Computed values

compound  symmetry  case  theory  remark  result
Si₂H₆* + F* -> SiH₃SiH₂* + HF* step on the Si-terminated tetragonal MoSi₂(112) slab  -  -  optB88-vdW//rev-vdW-DF2  not checked against measurements  reaction energy (each species adsorbed separately) 0.91 eV
reaction Si2Cl6* → SiCl2SiCl3* + Cl* on Si-terminated CoSi2(111) precovered with 2.0 Co(Cp) per nm²  -  1.49 nm² cell  harmonic transition-state theory on RPBE//rev-vdW-DF2  the barrier may be too low, as DFT didn't follow the whole path  log10 of the backward rate constant in s⁻¹ (300 °C, per site at unit coverages) 3.9; log10 of the reaction probability per collision from the gas (300 °C, if the layer doesn't block it) -16.1
Ga₂O₃ (amorphous)  -  Ga atom (bonded to 4 O; to 5 O without the defect; 3.24 Å from the defect) at interstitial H (charge -1; as a hydroxyl; nearest metals Ga at 2.4 Å, Ga at 2.4 Å, Ga at 2.5 Å, Ga at 2.8 Å and Ga at 3.2 Å)  r²SCAN  not checked against measurements; a learned potential made the glass; metals trap two of the electrons, and in HSE06 such forms are almost never as stable as charge +1; includes a lasting rearrangement of the glass; without the cell's charged background, about 0.2 eV higher per unit of positive charge; with the core hole its sign may differ  initial-state Ga 1s binding-energy shift (relative to its element's mean in the defect-free film) -0.15 eV; initial-state Ga 1s binding-energy shift (relative to the same atom without the defect) 0.13 eV
amorphous In-Ga-Zn oxide (In:Ga:Zn = 1:2:1)  -  Ga atom (neighbours O at 1.82, 1.85 and 1.86 Å; H at 1.65 Å; nearest metal Ga at 2.98 Å; 1.65 Å from the defect) at an O vacancy holding one H (charge +1; as H on metal; the missing O was bonded to 1 In and 2 Ga; nearest metals Ga at 1.8 Å, In at 1.9 Å, Ga at 2.2 Å, Ga at 3.6 Å and Ga at 3.7 Å)  r²SCAN  not checked against measurements; a learned potential made the glass; includes a lasting rearrangement of the glass; without the cell's charged background, about 0.2 eV higher per unit of positive charge; with the core hole its sign may differ  initial-state Ga 1s binding-energy shift (relative to its element's mean in the defect-free film) 0.26 eV; initial-state Ga 1s binding-energy shift (relative to the same atom without the defect) 0.15 eV
monoclinic HfO₂  -  interstitial tungsten atom, charge +1, spin 1/2, about C1 symmetry, nucleus: Hf with 7 O at 2.04 to 2.26 Å, 4.94 Å from the atom with the most spin  r²SCAN on HSE06 geometries  -  net spin on the atom (in its Voronoi cell) 0.007 electrons
CH₃NH* → CH₃* + NH* on Co/Si-terminated CoSi(100)  -  -  rev-vdW-DF2  -  C-N distance in the transition state (breaking bond) 2.01 Å; magnitude of the transition state's imaginary frequency (rigid slab) 582 cm-1; net Bader charge on the adsorbate in the transition state -0.90 e; zero-point correction to the forward barrier -0.14 eV
polar orthorhombic (Pca21) ZrO2 with Sb on 18.8% of the cation sites and compensating vacancies on 4.69% of the O sites  -  stress-free, one quasi-random Zr26Sb6O61 cell  HSE06 on r²SCAN+rVV10 geometries  not checked against measurements  computed band gap (counting any defect levels) 3.37 eV
isolated neutral Y–Ba atom pair  -  lowest electronic state found  scalar-relativistic r²SCAN  -  highest occupied orbital energy (0.8 Å apart) -2.49 eV; highest occupied orbital energy (0.9 Å apart) -3.26 eV; highest occupied orbital energy (1 Å apart) -3.53 eV; highest occupied orbital energy (1.1 Å apart) -3.86 eV; highest occupied orbital energy (1.2 Å apart) -3.46 eV; highest occupied orbital energy (1.3 Å apart) -4.01 eV
amorphous oxide with a metal composition of In:Ga:Zn = 1:3:6  -  O atom (bonded to 4 Zn; 3.27 Å from the defect) at an O vacancy (charge +2; the missing O was bonded to 1 In, 2 Ga and 1 Zn; nearest metals Zn at 2.3 Å, In at 2.6 Å, Ga at 2.8 Å, Ga at 2.9 Å and Ga at 3.1 Å)  LAK on r²SCAN geometries  such values missed their lab check; a learned potential made the glass; the sign means little, as η is near 1  quadrupole coupling C_Q of ¹⁷O -1.52 MHz
InGaZnO₄ (amorphous)  -  O atom (bonded to 1 In, 1 Ga and 2 Zn; 2.92 Å from the defect) at an O vacancy holding one H (charge +1; as H on metal; the missing O was bonded to 2 Ga and 2 Zn; nearest metals Zn at 1.7 Å, Ga at 1.7 Å, Ga at 2.3 Å, Zn at 2.6 Å and Zn at 3.6 Å)  r²SCAN  such values missed their lab check; a learned potential made the glass  quadrupole coupling C_Q of ¹⁷O 3.22 MHz; field-gradient asymmetry η 0.58
α-cristobalite SiO₂(101) with 4.9 Q³ silanols/nm²  -  I atom (bonded to Hf; one of 4 alike) of intact adsorbed HfI4, coverage 0.61 per nm²  r²SCAN on r²SCAN+rVV10 geometries  -  Bader charge of I (ground state) -0.46 e; Bader charge of I (with the core hole, counting its charge) 0.16 e; adsorbate's gain of Bader electrons with the core hole (which overstates the charge transfer) 0.07; range of the initial-state I 3d5/2 shifts over the like atoms (highest less lowest) 0.43 eV
cubic Nb  No. 229  substitutional Se on the Nb site at the maximum of the generalized stacking fault energy (GSFE) curve for 1/2[11̄1] slip on the (110) plane  r²SCAN  not checked against measurements  segregation energy (on the site nearest the fault plane, negative if bound) -0.436 eV; change in the fault energy per 1% of sites (estimated for a dilute random solution) -6.3 mJ/m²
bare Mo(110)  -  inhibitor layer of butylphosphonic acid (bound by BuPO3H2 → PC4H10O3* + ½ H2), 1.54 nm² cell  r²SCAN+rVV10  this method missed its lab check on layers' densities and losses  reaction energy per added molecule (from 3.9 to 4.6 per nm²) -3.22 eV; reaction energy per added molecule (from 4.6 to 5.2 per nm²) -2.06 eV; reaction energy per added molecule (from 5.2 to 5.9 per nm²) -1.24 eV
Co-doped polar orthorhombic ZrO₂ (Pca2₁) with Co on 9.38% of cation sites and charge-compensating vacancies on 4.69% of O sites  -  stress-free, one quasi-random Zr29Co3O61 cell, single domain, axis 1 the long one and 3 along the polarization as counted from fluorite  r²SCAN  not checked against measurements  piezoelectric constant e33 -0.65 C/m²; piezoelectric constant e31 -0.75 C/m²; piezoelectric constant e32 -1.15 C/m²; piezoelectric constant e15 -0.09 C/m²; piezoelectric constant e24 0.61 C/m²
cubic Mg₃Ru₂  No. 213  r2SCAN structure  r²SCAN + spin-orbit coupling  -  product ρλ of resistivity and mean free path (constant mean free path) 32.1 ×10⁻¹⁶ Ω m²
amorphous WO3 with 4.1 OH per nm² (a model of tungsten's native oxide)  -  reaction O-H* + MoO2Cl2 → O-MoO2Cl* + HCl at a full inhibitor layer of acetic acid (bound by AcOH + OH* → C2H3O2* + H2O; 3.4 per nm²), less one molecule per cell,, 1.46 nm² cell  ωB97M-V//r²SCAN+rVV10  not checked against measurements; a structure isn't fully relaxed; one patch of a glass that a learned potential made  reaction energy (from the separated reactants to the separated products) -0.09 eV
aqueous cleavage of the Si-O bond of Si(OH)2-O in the ring Si(OH)2O(SiH2O)4 (a cluster model of SiO2) by acid hydrolysis with H3O⁺  -  3 further explicit waters, etchant at 1 mol/L, associative path  LC-ωPBE-D3(BJ)/SMD//B3LYP-D4  this method missed its lab check; probably too high, as the hydronium must stay beside the bond  Gibbs energy of the product complex relative to the separated reactants (25 °C) 53.8 kJ/mol
unsupported monoclinic θ-Al₂O₃(001) film (C2/m, 7 cation layers)  -  indexed on a 11.8 × 2.9 × 5.6 Å cell, bare  r²SCAN+rVV10  this method missed its lab check  change from the bulk in the spacing between cation layers 1 and 2 (counted from the face with the higher vacuum level) 1.1 %; change from the bulk in the spacing between cation layers 2 and 3 (counted from the face with the higher vacuum level) 1.9 %; change from the bulk in the spacing between cation layers 3 and 4 (counted from the face with the higher vacuum level) -0.2 %; change from the bulk in the spacing between cation layers 4 and 5 (counted from the face with the higher vacuum level) -0.1 %; change from the bulk in the spacing between cation layers 5 and 6 (counted from the face with the higher vacuum level) -1.1 %; change from the bulk in the spacing between cation layers 6 and 7 (counted from the face with the higher vacuum level) 0.0 %
one Xe atom on free-standing graphene with a six-atom hole (one ring) whose 6 rim atoms are replaced by N  -  -  r²SCAN+rVV10  -  zero-point correction to the energy relative to the free gas (at the transition state for passing through) 0.017 eV
4H-SiC(0001) slab with one H atom bonded to each top-layer Si atom  -  O atom (in OH; bonded to H, and to Si of the surface; donating an H bond to O) of reacted H2O2 (split into OH (with H from the slab, on Si) and H2O (with no bond to the surface)), coverage 1.02 per nm²  HSE06 ΔSCF on r²SCAN+rVV10 geometries  not checked against measurements; other products may be lower  core-level O 1s binding-energy shift (relative to O bonded to H and O in gaseous H2O2) -4.38 eV
CHCHO(a) → HCO(a) + CH(a) on the ruthenium (101̄1) surface  -  -  rev-vdW-DF2  not checked against measurements  reaction energy (each species adsorbed separately) -0.90 eV
gas-phase DEA channel SiF₂(NH₃) + e⁻ → SiF₂⁻ + NH₃  -  -  B2GP-PLYP-D3(BJ)//ωB97X-D3(BJ)  not checked against measurements  thermochemical threshold energy at 0 K 0.37 eV
η2-CuAl  C2/m  -  r²SCAN  not checked against measurements  Fermi surface area summed over both spins 25.0 Å⁻²; mean Fermi velocity 11.6 ×10⁵ m/s; density of states at the Fermi level 0.193 states/(eV atom)
Sc-doped polar orthorhombic HfO₂ (Pca2₁) with Sc on 6.25% of cation sites and charge-compensating vacancies on 1.56% of O sites  -  (111) film at 0% biaxial strain, one quasi-random Hf30Sc2O63 cell  PBEsol  not checked against measurements  mean static permittivity (at fixed strain) 22.1; static permittivity normal to the film (at fixed strain) 21.9; mean optical permittivity 5.10; static permittivity along the long axis a (at fixed strain) 19.8; static permittivity along b (at fixed strain) 23.9; static permittivity along the polar axis c (at fixed strain) 22.8